Calculated properties

Formula & Symmetry & Method & Result \\
\hline
trigonal Bi$_2$NiRh & P$\bar{3}$m1, #164 & r2SCAN meta-GGA & Re ε$_r$ at 633 nm wavelength -6.7; Im(ε) at 633 nm 15 \\
orthorhombic Cs$_3$NaPb$_4$ & Cmcm, #63 & r2SCAN meta-GGA & average electron effective mass 0.45 m_0 \\
hexagonal ClLi$_{10}$N$_3$ & P$\bar{6}$m2, #187 & r2SCAN meta-GGA & volume per atom 12.7 Å³ per atom \\
orthorhombic Ca$_6$InPt$_2$ & Immm, #71 & r2SCAN meta-GGA & 44 component of the elastic stiffness tensor in Voigt notation 18.8 GPa; 55 component of the elastic stiffness tensor in Voigt notation 17.8 GPa; 66 component of the elastic stiffness tensor in Voigt notation 21.8 GPa \\
NaZn(BH4)3 & P21/c & r2SCAN meta-GGA & energy offset between the first and second valence bands 0.00 eV \\
cubic AsAuCa$_2$ & Fm$\bar{3}$m, #225 & HSE06 hybrid DFT & calculated min. direct gap 0.38 eV; calculated energy gap including spin-orbit interaction 0.15 eV; calculated SOC-corrected minimum direct gap 0.15 eV \\
cubic CoFeMn$_2$ & F$\bar{4}$3m, #216 & r2SCAN meta-GGA & interband imaginary permittivity ε″ at 3 eV 21; interband imaginary permittivity ε″ at 5 eV 7.2 \\
HfZr2Ni2Pd2Sb4 & Pm & r2SCAN meta-GGA & volume per atom 19.9 Å³ per atom \\
CaAu4In2Al & R-3m & r2SCAN meta-GGA & density of states at the Fermi level with spin-orbit coupling 0.30 per eV per atom \\
rhombohedral NiO$_6$Sr$_4$ & R$\bar{3}$c, #167 & HSE06 hybrid DFT & calculated energy gap 2.89 eV \\
orthorhombic InLaPo$_2$ & Amm2, #38 & r²SCAN+rVV10 & La 5d orbital occupancy per atom 2.0; La 5d-band center vs. VBM (occupied states) -2.86 eV; La 4f orbital occupancy per atom 0.2; La 4f-band center vs. VBM (occupied states) -1.71 eV; In 5s orbital occupancy per atom 1.4; In 5s-band center vs. VBM (occupied states) -5.05 eV \\
Y4Ag3Au & P4/mmm & r2SCAN meta-GGA & reflectivity (450 nm) 32 %; reflectivity (550 nm) 38 %; reflectivity (633 nm) 52 %; reflectivity (650 nm) 56 % \\
orthorhombic Mo$_3$Ta$_2$W & Cmmm, #65 & r2SCAN meta-GGA & interband imaginary permittivity ε″ at 3 eV 21; interband imaginary permittivity ε″ at 5 eV 19 \\
orthorhombic La$_3$Ni$_4$Sb$_4$ & Immm, #71 & r2SCAN meta-GGA & Sb 5s orbital occupancy per atom 1.5; normalized first moment of the occupied Sb 5s projected density of states about E$_F$ -10.00 eV; Sb 5p orbital occupancy per atom 3.6; normalized first moment of the occupied Sb 5p projected density of states about E$_F$ -3.42 eV \\
Y3Ni4Ga4 & I-43m & r2SCAN meta-GGA & N(E$_F$) 0.52 per eV per atom \\
Sr3P2F & C2/c & r²SCAN+rVV10 & fluorine electric field gradient (V$_{zz}$) 1.89 ×10²¹ V/m²; EFG asymmetry parameter η at the F site 0.60 \\